Ni2Al3 [P-3m1], interstitial Cl atom, another low-energy site, Cl takes the site of one Ni and kicks it out, Cl with 4 Al neighbors and 0.69 Å from the nearest ideal Ni site, host Ni off-lattice; r2SCAN; minimum Cl-Al distance 2.12 Å